First-principles data

With PBEsol, we obtain for a (100) film of K2CdSiTe4 (approximately 13 Å thick, indexed in the ordered unit cell, with Se on the outermost Te sites) an ionisation energy of 5.21 eV.
With PBEsol, we obtain for a RbLiSnF6(11-20) slab [P312] (t_film = 10.8 Å) an ionisation energy of 6.77 eV.
Calculations on a Rb2LiCrBr6(10-10) slab [P-3m1] (t_film = 6.3 Å) with PBEsol yield an ionisation energy of 5.21 eV.
With PBEsol, we obtain for the (11-20) surface of Mg3N2 [R-3c] (5.4 Å film) an ionisation energy of 2.95 eV.
With HSE06, we obtain for a MgCN2(010) slab [Pnma] (t_film = 6.5 Å) an ionisation energy of 6.56 eV.
Calculations on an ordered PbS0.6Se0.4(110) slab [I4/mmm] (t_film = 9.0 Å) with HSE06 yield an ionisation energy of 4.72 eV.
With BEEF-vdW, we obtain for a CdHg3Se2Te2(11-20) slab [R3m] (t_film = 8.9 Å) an ionisation energy of 5.43 eV.
With r²SCAN, we obtain for Te(S) in a sheet of InGeS3 (doped with 4.17% tellurium) (remark: doubtful) an ionisation energy of 6.54 eV.
With r²SCAN+rVV10, we obtain for a GaPbIO6(11-20) slab [P312] (t_film = 5.2 Å) an ionisation energy of 6.72 eV.
Calculations on a Mg3SnSe4(100) slab [I-42m] (t_film = 15.4 Å) with HSEsol yield an ionisation energy of 5.72 eV.
With PBEsol, we obtain for a CsScCdBr6(11-20) slab [P312] (t_film = 10.5 Å) an ionisation energy of 6.78 eV.
With r²SCAN, we obtain for a Sr2NF(001) slab [Fd-3m] (t_film = 7.9 Å) an ionisation energy of 2.49 eV.
With PBEsol, we obtain for an ordered In0.5Ga0.5Sb(110) slab [I-42d] (t_film = 8.9 Å) an ionisation energy of 4.56 eV.
With PBEsol, we obtain for a BaPbF6(11-20) slab [R-3] (t_film = 11.1 Å) an ionisation energy of 9.25 eV.
With r²SCAN+rVV10, we obtain for a MgTiO3(100) slab [P-1] (t_film = 10.0 Å) an ionisation energy of 5.85 eV.
With HSE06, we obtain for a CrCdO6I(11-20) slab [P312] (t_film = 5.1 Å) (remark: not the ground state) an ionisation energy of 7.14 eV.